{"formula": "orthorhombic tridymite (silicon dioxide)", "sg": "C222₁, orthorhombic", "xc": "r²SCAN", "remark": "doubtful", "hole conductivity effective mass (directional harmonic mean) [m_0]": 2.613}